compound & space group & system & functional & remark & result \\
\hline
FeMnNi₄Pt₄ & P4mm, No. 99 & - & rMS-RPBEl & not the ground state & density of states within about 0.2 eV of the Fermi level 0.833 states/eV per atom; spin polarisation near the Fermi level -47.16 %; largest spin moment on one atom 3.894 μB \\
GaLaSn & P6/mmm, No. 191 & - & LDA & - & density of states within about 0.2 eV of the Fermi level 0.376 states/eV per atom \\
Ir₃Ni₄ & C2/m, No. 12 & - & LDA & - & density of states within about 0.2 eV of the Fermi level 1.340 states/eV per atom \\
AlInMn₂N & P4/mmm, No. 123 & - & PBEsol & - & density of states within about 0.2 eV of the Fermi level 0.626 states/eV per atom; spin polarisation near the Fermi level -26.75 %; largest spin moment on one atom 2.629 μB; magnetocrystalline anisotropy (positive for an easy axis) 0.246 meV/atom; magnetocrystalline anisotropy per volume (positive for an easy axis) 3.106 MJ/m³; orbital moment of the most magnetic element 0.016 μB \\
Bi₂PrZn₃ & P3̄m1, No. 164 & - & PBEsol+SOC & - & density of states within about 0.2 eV of the Fermi level 1.413 states/eV per atom; largest spin moment on one atom 2.045 μB; largest orbital moment on one atom, in size 2.146 μB \\
Co₃MnPt₂ & C2/m, No. 12 & - & r2SCAN & doubtful: two programs disagree under PBEsol & density of states within about 0.2 eV of the Fermi level 0.695 states/eV per atom; spin polarisation near the Fermi level -54.53 % \\
YCu4Al2 & I4/mmm & -3.6% biaxial strain in the (001) plane, other dimensions held & GAM & - & density of states within about 0.2 eV of the Fermi level 0.360 states/eV per atom; energy relative to the unstrained cell 38.85 meV/atom; mean in-plane stress, positive in tension -11.89 GPa \\
FeO₆PbSr₂ & I4/m, No. 87 & - & vdW-DF-cx & not the ground state & density of states within about 0.2 eV of the Fermi level 0.255 states/eV per atom; spin polarisation near the Fermi level -46.09 %; largest spin moment on one atom 2.513 μB \\